Calculated properties

SiH2(NMe2)2 adsorbed on bare TiN(100), adsorbed as the whole molecule, 0.86 per square nanometre by rev-vdW-DF2 → shortest adsorbate–surface Si–N distance 1.76 Å